Computed values

crystal; symmetry; theory; result
BaLaCuS2Se; Cmcm; PET-MAD-S 1.6 (machine-learned potential); formation energy -1.97 eV/atom
Ca4Cl5F3; Pm, no. 6; GGA-PBEsol; volume 19.2 Å³/atom